Calculated properties

amorphous InGaZnO_x (In/Ga/Zn molar ratio 1/3/2), O atom (bonded to 1 Ga and 2 Zn; 2.84 Å from the defect) at interstitial H (charge +1; as a hydroxyl; nearest metals Zn at 2.4 Å, Zn at 2.5 Å, In at 2.6 Å, Ga at 2.6 Å and In at 2.7 Å) / HSE06 on r2SCAN geometries (remark: such values missed their lab check; a learned potential made the glass) / ¹⁷O quadrupolar coupling constant C_Q: 4.17 MHz
low-density a-InGaZnO4 model with ρ = 5.24 g·cm⁻³, O atom (bonded to 1 In and 2 Zn; 3.20 Å from the defect) at an O vacancy holding one H (charge -1; as H on metal; the missing O was bonded to 2 In and 2 Zn; nearest metals Zn at 2.1 Å, In at 2.2 Å, In at 2.3 Å, Zn at 2.3 Å and Ga at 3.4 Å) / r2SCAN (remark: such values missed their lab check; a learned potential made the glass; it may ionize in a larger cell; metals trap two of the electrons, and in HSE06 such forms are almost never as stable as charge +1) / ¹⁷O quadrupolar coupling constant C_Q: 4.47 MHz / electric-field-gradient (EFG) asymmetry η: 0.34
amorphous InGaZnO_x (In/Ga/Zn molar ratio 2/1/3), O atom (bonded to 2 In, 1 Ga and 1 Zn; 3.52 Å from the defect) at interstitial H (charge +1; as a hydroxyl; nearest metals Zn at 2.5 Å, Zn at 2.5 Å, In at 2.7 Å, Zn at 2.7 Å and In at 3.0 Å) / LAK on r2SCAN geometries (remark: such values missed their lab check; a learned potential made the glass) / ¹⁷O quadrupolar coupling constant C_Q: 2.51 MHz
amorphous Ga-Zn oxide (Ga:Zn = 5:1), O atom (bonded to 2 Ga and 1 Zn at 1.85 to 2.04 Å), defect-free, quenched sample 1 / LAK on r2SCAN geometries (remark: such values missed their lab check; a learned potential made the glass) / ¹⁷O quadrupolar coupling constant C_Q: 4.70 MHz
amorphous InGaZnO_x (In/Ga/Zn molar ratio 3/1/1), O atom (bonded to 3 In and 1 Ga; 3.34 Å from the defect) at interstitial H (charge +1; as a hydroxyl; nearest metals In at 2.4 Å, In at 2.8 Å, Zn at 2.8 Å, In at 2.8 Å and In at 2.9 Å) / r2SCAN (remark: such values missed their lab check; a learned potential made the glass) / ¹⁷O quadrupolar coupling constant C_Q: -2.14 MHz / electric-field-gradient (EFG) asymmetry η: 0.83
a-InZnO (In:Zn = 1:3), O atom (bonded to 1 In and 3 Zn; 2.58 Å from the defect) at interstitial H (charge -1; as H on metal; nearest metals Zn at 1.8 Å, Zn at 1.9 Å, In at 2.1 Å, Zn at 2.9 Å and Zn at 3.0 Å) / LAK on r2SCAN geometries (remark: such values missed their lab check; a learned potential made the glass; usually not the lowest form at this charge) / ¹⁷O quadrupolar coupling constant C_Q: 2.99 MHz
amorphous InGaZnO_x (In/Ga/Zn molar ratio 2/1/1), O atom (bonded to 4 In; 2.70 Å from the defect) at an O vacancy holding one H (charge +1; as H on metal; the missing O was bonded to 3 In and 1 Zn; nearest metals In at 1.9 Å, In at 2.5 Å, Zn at 2.6 Å, In at 2.7 Å and In at 3.3 Å) / HSE06 on r2SCAN geometries (remark: such values missed their lab check; a learned potential made the glass; includes a lasting rearrangement of the glass) / ¹⁷O quadrupolar coupling constant C_Q: -1.98 MHz
amorphous In-Ga-Zn oxide (In:Ga:Zn = 1:1:2), O atom (bonded to 2 In, 1 Ga and 1 Zn; 2.97 Å from the defect) at an O vacancy (charge 0; the missing O was bonded to 1 In, 1 Ga and 2 Zn; nearest metals In at 1.5 Å, Zn at 2.2 Å, Zn at 2.3 Å, Ga at 2.7 Å and Zn at 3.5 Å) / HSE06 on r2SCAN geometries (remark: such values missed their lab check; a learned potential made the glass) / ¹⁷O quadrupolar coupling constant C_Q: -4.21 MHz